DFT results

Compound & Symmetry & Case & Functional & Remark & Engineering shear strain at peak shear stress [%] \\
\hline
C & Fd-3m & in shear on (110) along [1-10], other stresses relaxed & PBEsol & not checked against measurements; another distortion may set in much earlier & 42 \\
gold & #225 & in shear on (001) along [110], other stresses relaxed & r²SCAN & not checked against measurements; in r2SCAN an instability sets in before the peak & 14 \\
zinc(II) oxide & #186 & wurtzite structure, in shear on (0001) along [1-100], other stresses relaxed & RPBE & not checked against measurements & 33.5 \\